{"compound": "FeRh₄Cu", "space_group": "P4/mmm, no. 123", "method": "r2SCAN", "net spin moment [μ_B/atom]": 0.00}
{"compound": "FeZn₂", "space_group": "I4₁/amd, no. 141", "method": "r2SCAN", "net spin moment [μ_B/atom]": 0.87}
{"compound": "C38-type MnAlGe", "method": "r2SCAN", "net spin moment [μ_B/atom]": 0.80, "measured": "saturation moment per atom 0.567 μB (Cu2Sb type)"}
{"compound": "Rb4MnBr6", "space_group": "R-3c", "method": "r2SCAN+U+rVV10", "net spin moment [μ_B/atom]": 0.00}
{"compound": "Hf₂ZrZn₉", "space_group": "R3̄m, no. 166", "method": "r2SCAN", "net spin moment [μ_B/atom]": 0.13}
{"compound": "Ba₂CuOsO₆", "space_group": "I4/mmm, no. 139", "method": "r2SCAN+U", "net spin moment [μ_B/atom]": 0.28}
{"compound": "PbFeZr(PO4)3", "space_group": "R3c", "method": "r2SCAN+U", "net spin moment [μ_B/atom]": 0.00}
{"compound": "CsPuO₄", "space_group": "P2₁/c, no. 14", "method": "r2SCAN+U", "net spin moment [μ_B/atom]": 0.00}
{"compound": "KGdCoO₃", "space_group": "Cmcm, no. 63", "method": "r2SCAN+U", "net spin moment [μ_B/atom]": 0.67}
{"compound": "Rb₃VBr₆", "space_group": "P2₁/c, no. 14", "method": "r2SCAN+U+rVV10", "net spin moment [μ_B/atom]": 0.20}
{"compound": "KSrPuCl₆", "space_group": "P3̄1c, no. 163", "method": "r2SCAN+rVV10", "net spin moment [μ_B/atom]": 0.56}
{"compound": "V₉Mn₄Ru₁₁", "space_group": "Cmmm, no. 65", "method": "r2SCAN", "net spin moment [μ_B/atom]": 0.00}